DFT results

## α-cristobalite SiO₂(101) surface with 4.9 single silanol groups per nm², O atom (in a molecule with no bond to the surface; bonded to S; accepting 2 H bonds from O) of intact adsorbed MeSO3H, θ = 0.61 nm⁻²
HSE06 ΔSCF on r2SCAN+rVV10 geometries results
remark: not checked against measurements
core-level O 1s binding-energy shift (relative to O bonded to S in gaseous MeSO3H, 1.43 Å from its heavy neighbour): -0.52 eV

## InP [F4̄3m, no. 216], In-site Al in the core of the 90° In-core Shockley partial, Burgers vector 1/6⟨112⟩, line along ⟨110⟩, glide plane (111), core structure: glide set, with the double-period reconstruction, one defect per 16.7 Å of line
r2SCAN meta-GGA results
shortest interatomic distance to Al at the core in charge state 0: 2.37 Å
net atomic charge of Al at the dislocation core from Löwdin population analysis, charge state 0: 0.41 e
distance r from the core center, most stable site, charge state 0: 4.5 Å
excess Voronoi volume of its most stable site in the clean dislocation core, for charge state 0: -3.7 %

## bare TiC(100), ordered monolayer of the carboxylic acid C9H18O2 (R-COOH → RCOO* + ½ H2, R = octyl), 5.36 molecules per nm², 1 per cell
BEEF-vdW on rev-vdW-DF2 geometries results
remark: not checked against measurements
energy change per molecule on reaction of the gas with the uncoated surface (negative if energy is released): -1.12 eV
substrate work function before coating: 4.64 eV

## 4H-SiC [P6₃mc, no. 186], interstitial C complexed with O at an interstitial site, μ_tot(q = 0) = 0 μB, μ_tot(q = -1) = 1 μB, q = 0 in a metastable atomic configuration
HSE06 hybrid DFT results
remark: such values missed their lab check
spectral width of the emission at T = 0 K (e⁻ capture, initial q = 0): 0.47 eV
photoluminescence linewidth at 0 K for recombination of a valence-band hole with the defect in charge state -1: 0.46 eV

## Si–As bond cleavage in SiH₂(OH)–AsH₂ (cluster model of As-doped Si) by aqueous NH₂O⁻, explicit solvation by 3 further H2O, 1 mol dm⁻³ etchant, by an associative mechanism
r2SCAN-D4/SMD//B3LYP-D4 results
remark: this method missed its lab check
overall free-energy barrier ΔG‡ (25 °C, largest climb from the reactants or any earlier minimum): 34.2 kJ mol⁻¹
decadic logarithm of the Eyring–Polanyi rate per bond in s⁻¹ at 25 °C with etchant at 1 mol dm⁻³: 6.8

## monoclinic HfO2 [P21/c], Ta on Hf's site next to interstitial H, charge +1, spin 1/2, about C1 symmetry, nucleus: Hf with 7 O at 2.04 to 2.24 Å, 3.53 Å from the atom with the most spin
r2SCAN on HSE06 geometries results
remark: this charge is never the stable one
net unpaired spin inside the atomic Voronoi polyhedron: 0.006 electrons

## polar orthorhombic (Pca21) ZrO2 with Ga on 3.12% of the cation sites and V on 3.12% of the cation sites, stress-free, one quasi-random Zr30GaVO64 cell, uniform polarization reversal with the polar and spacer layers swapping roles
DFT-LDA results
remark: not checked against measurements
ferroelectric switching energy barrier: 18.7 meV per formula unit
energy offset of the reversed-polarization state from the starting state, without dopant migration: -0.5 meV per formula unit
Ps = ΔP/2 along the c axis: 50.3 μC/cm2

## amorphous Al2O3 on amorphous InGaZnO4, O atom (bonded to 2 Al at 1.70 to 1.77 Å with an angle of 133°; 2.2 Å from the defect's centre; 2.2 Å into the amorphous Al2O3 from the interface) at an O vacancy (charge 0; 0.4 Å into the amorphous Al2O3 from the interface) in a stack
PBEsol ΔSCF on HSE06 geometries results
remark: atoms' shifts narrowly missed their lab check; one small model of the interface; includes a wider rearrangement of the stack; not converged with the cell's size
O 1s BE shift (reference: mean peak position inside the amorphous Al₂O₃, defect absent): -0.92 eV
initial-state O 1s CLS vs. the mean line of the defect-free a-Al₂O₃ interior: -0.44 eV

## ordered In₀.₂₅Al₀.₇₅P [P4̄3m, no. 215], substitutional Sr impurity at the In site, ordered alloy, elemental reference states for all atomic chemical potentials
rev-vdW-DF2 with HSE06 band edges results
remark: not checked against measurements
formation energy (EF = Eg/2): 0.74 eV
thermodynamically stable charge state at EF = E_VBM + Eg/2: -1 e

## Si–Ge bond oxidation in SiH₃-GeH₃ (SiGe model cluster) by aqueous ClO⁻, microsolvated by 3 additional H2O, etchant at 1 M, multistep oxidative route, not the lowest identified
PBE0-D3(BJ)/SMD//B3LYP-D4 results
remark: this method missed its lab check; the vibrations don't confirm a saddle; only the oxidant's O transfer was searched, and its Cl transfer may be much faster; ωB97M-V's barriers for Ge and SiGe are far above those from measured etch rates
overall free-energy barrier ΔG‡ (25 °C, largest climb from the reactants or any earlier minimum): 54.7 kJ mol⁻¹

## V_O with added N near the a-HfO₂/a-SiO₂ interface, 5.5 Å into the a-HfO₂ from interface 1
HISS results
remark: one site in one model; a metastable level in HSE06; the defect moves or rebonds away from this site; includes a wider rearrangement of the stack; an unsure charge correction; the same calculation in HSE06 missed its lab check
ε(+4/+3) − E_VBM, a-HfO₂: 3.04 eV
ε(+3/+2) − E_VBM, a-HfO₂: 2.60 eV

## single C-for-N substitution at an inner site of unsupported monolayer WSi₂N₄
r2SCAN+rVV10 results
equilibrium charge state at midgap: -1 e